Calculated properties

## (0001) surface of ruthenium with all fcc hollow sites occupied by hydrogen atoms, reaction Ru(dmbd)(CO)3 → Ru(CO)3* + dmbd* (Ru(dmbd)(CO)3 = tricarbonyl(2,3-dimethylbutadiene)ruthenium), supercell area of 1.01 nm²
optB88-vdW//r²SCAN+rVV10 results
remark: not checked against measurements
ΔE, separated reactants → adsorbed products: -0.80 eV

## a-HfO₂ with a surface OH coverage of 6.7 per nm², reaction O-H* + GaCl3 → O-GaCl2* + HCl at a full inhibitor layer of aniline (bound by aniline + OH* → C6H6N* + H2O; 4.2 per nm²), surface cell area 1.19 nm², p = 10 Pa
transition-state theory on optB88-vdW//r²SCAN+rVV10 results
remark: not checked against measurements; one patch of a glass that a learned potential made; with estimated vibrations
log10 of the site-normalized net reaction rate in s⁻¹ at 150 °C, with competing channels neglected: -7.0
log10 of the site-normalized net reaction rate in s⁻¹ at 250 °C, with competing channels neglected: -5.9
log10 of the site-normalized net reaction rate in s⁻¹ at 350 °C, with competing channels neglected: -5.1

## amorphous MoO₃ with 4.1 OH/nm² (model of the native oxide on Mo), reaction O-H* + MoCl5 → O-MoCl4* + HCl at a full inhibitor layer of (dimethylamino)trimethylsilane (bound by SiMe3(NMe2) + H* → SiC3H9* + C2H7N; 2.7 per nm²), less one molecule per cell,, surface cell area 1.46 nm², p = 10 Pa
transition-state theory on optB88-vdW//r²SCAN+rVV10 results
remark: not checked against measurements; from a constrained structure, not a true saddle; one patch of a glass that a learned potential made; the products lie above the transition state; with estimated vibrations
log10 of the site-normalized net reaction rate in s⁻¹ at 250 °C, with competing channels neglected: 4.1
log10 of the site-normalized net reaction rate in s⁻¹ at 400 °C, with competing channels neglected: 3.7
log10 of the site-normalized net reaction rate in s⁻¹ at 550 °C, with competing channels neglected: 3.2

## β-Si3N4(0001) with 6.0 OH and 6.0 NH per nm², carrying the product of O-H* + Mo(NtBu)2(NMe2)2 → O-Mo(NtBu)2(NMe2)* + HNMe2, H2 adsorbed, 1.50 nm² cell
transition-state theory on r²SCAN+rVV10 results
remark: not checked against measurements; the precursor's own reaction is doubtful; the slab has a lower form
lg(k_des/s⁻¹), molecular desorption, T = 350 °C: 13.1
lg(k_des/s⁻¹), molecular desorption, T = 450 °C: 13.0

## bare Cu(111), reaction HfCpCl3 → Hf(C5H5)Cl2* + Cl* (HfCpCl3 = trichloro(cyclopentadienyl)hafnium) at a full inhibitor layer of acetic acid (bound by AcOH → C2H3O2* + ½ H2; 6.7 per nm²), 1.48 nm² cell, gas at 10 Pa
transition-state theory on optB88-vdW//r²SCAN+rVV10 results
remark: not checked against measurements; an unconfirmed saddle; the inhibitors move aside, over an unknown barrier; with estimated vibrations
log10 of the forward rate constant from the adsorbed state (s⁻¹) at 250 °C: 4.0

## bare C54-TiSi2(001), H2O adsorbed on a full inhibitor layer of pyridine (bound by pyridine → C5H4N* + H*; 3.8 per nm²), 1.57 nm² cell
r²SCAN+rVV10 results
remark: the slab has a lower form
nearest-neighbor distance from the molecule's O to surface Ti: 2.21 angstrom
total Bader charge of the adsorbed molecule: -0.03 e

## W(110) + (2×1)-O(3-fold hollow) at θ = 1/2, reaction [C4H9S]* + Hf(NMe2)4 → NMe2* + [C4H9S]Hf(NMe2)3 (Hf(NMe2)4 = tetrakis(dimethylamido)hafnium) at a full inhibitor layer of butanethiol (bound by BuSH → C4H9S* + ½ H2; 5.3 per nm²), less one molecule per cell,, supercell area of 1.70 nm²
r²SCAN+rVV10 results
remark: not checked against measurements; from a constrained structure, not a true saddle; the reference layer relaxed to a lower form
ETS relative to the separated reactants: 2.21 eV
Ea from the adsorbed state: 2.87 eV

## dried a-SiO₂ with strained, exposed Si sites and 1.4 free OH/nm², reaction O-H* + Mo(PhEt)2 → O-Mo(PhEt)(PhEt·H)* (Mo(PhEt)2 = bis(ethylbenzene)molybdenum), surface cell area 1.45 nm², p = 10 Pa
transition-state theory on HSE06-D3(BJ)//r²SCAN+rVV10 results
remark: r2SCAN+rVV10 missed its lab check on sticking probabilities; a lower path may exist; one patch of a glass that a learned potential made; the product can fall back, so it assumes a further step that takes 1 s; the slab has a lower form; with estimated vibrations
log10 of the site-normalized net reaction rate in s⁻¹ at 150 °C, with competing channels neglected: -9.5
log10 of the site-normalized net reaction rate in s⁻¹ at 250 °C, with competing channels neglected: -10.1
log10 of the site-normalized net reaction rate in s⁻¹ at 350 °C, with competing channels neglected: -10.7
log10 of the site-normalized net reaction rate in s⁻¹ at 450 °C, with competing channels neglected: -11.2

## a-Al₂O₃ with a surface OH coverage of 7.2 per nm², reaction O-[C3H9Si]* + WOCl4 → O-WCl4(O[C3H9Si])* at a full inhibitor layer of (dimethylamino)trimethylsilane (bound by SiMe3(NMe2) + H* → SiC3H9* + C2H7N; 2.7 per nm²), supercell area of 1.11 nm²
HSE06-D3(BJ)//r²SCAN+rVV10 results
remark: not checked against measurements; one patch of a glass that a learned potential made; the slab has a lower form
ETS relative to the separated reactants: 0.82 eV
Ea from the adsorbed state: 1.70 eV
ΔE, separated reactants → adsorbed products: -1.06 eV

## pristine (100) surface of TiN, reaction NiCp2 → Ni(C5H5)* + C5H5* (NiCp2 = bis(cyclopentadienyl)nickel), surface cell area 1.16 nm², p = 10 Pa
transition-state theory on rev-vdW-DF2//r²SCAN+rVV10 results
remark: this method missed its lab check on sticking probabilities; from a constrained structure, not a true saddle; the adsorbed molecule has a nearly broken bond; with estimated vibrations
activation energy for reaction out of the adsorbed state from the Arrhenius equation at 250 °C: 0.50 eV
log10 of the forward rate constant from the adsorbed state (s⁻¹) at 250 °C: 8.3

## wurtzite CoO(0001) with 5.7 bridging OH per nm² (a model of cobalt's native oxide), carrying the product of Ru(dmbd)(CO)3 → Ru(dmbd)(CO)2* + CO, reaction Ru(dmbd)(CO)2* + H2 → Ru(dmbd)(CO)2(H2) (which leaves the surface), supercell area of 1.40 nm²
rev-vdW-DF2//r²SCAN+rVV10 results
remark: not checked against measurements; other bonds change too; this method nearly closes the oxide's gap
ΔE, separated reactants → adsorbed products: 0.32 eV

## Si(100)-(2×1), with one H on each dimer atom, carrying the product of Si-H* + Mo(NMe2)4 → Si-Mo(NMe2)3* + HNMe2, reaction Mo(NMe2)3* + H2 → MoH(NMe2)2* + HNMe2, surface cell area 1.18 nm², p = 10 Pa
transition-state theory on HSE06-D3(BJ)//r²SCAN+rVV10 results
remark: not checked against measurements; a lower path may exist; the precursor's own reaction is doubtful
log10 of the site-normalized net reaction rate in s⁻¹ at 150 °C, with competing channels neglected: -8.4
log10 of the site-normalized net reaction rate in s⁻¹ at 250 °C, with competing channels neglected: -6.2
log10 of the site-normalized net reaction rate in s⁻¹ at 350 °C, with competing channels neglected: -4.8
log10 of the site-normalized net reaction rate in s⁻¹ at 450 °C, with competing channels neglected: -3.7

## a-WO₃ surface (4.1 OH nm⁻²) representing the native oxide of tungsten, tricarbonyl(cycloheptatriene)molybdenum adsorbed, surface cell area 1.46 nm², p = 10 Pa
transition-state theory on optB88-vdW//r²SCAN+rVV10 results
remark: not checked against measurements; one patch of a glass that a learned potential made
log10 θ_mol,eq (fractional, non-reactive) at 250 °C: -5.1

## bare Mo(110) surface, reaction AlCl3 → AlCl2* + Cl* at a full inhibitor layer of (dimethylamino)trimethylsilane (bound by SiMe3(NMe2) → SiC5H14N* + ½ H2; 2.0 per nm²), supercell area of 1.54 nm²
r²SCAN+rVV10 results
remark: the inhibitors move aside, over an unknown barrier
Bader charge on the reacting Al atom in the transition state: 1.59 e
Bader charge on the reacting Cl atom in the transition state: -0.77 e

## GaN(0001) with every outermost Ga atom capped, 75% by OH and 25% by H₂O, reaction O-H* + HfCl4 → O-HfCl3* + HCl, surface cell area 1.05 nm², p = 10 Pa
transition-state theory on ωB97M-V//r²SCAN+rVV10 results
remark: r2SCAN+rVV10 missed its lab check on sticking probabilities; a lower path may exist; includes a surface proton's move; other bonds change too; the polar slab has an unscreened field; the slab has a lower form
log10 of the site-normalized net reaction rate in s⁻¹ at 150 °C, with competing channels neglected: 4.2
log10 of the site-normalized net reaction rate in s⁻¹ at 250 °C, with competing channels neglected: 4.1
log10 of the site-normalized net reaction rate in s⁻¹ at 350 °C, with competing channels neglected: 4.1
log10 of the site-normalized net reaction rate in s⁻¹ at 450 °C, with competing channels neglected: 4.0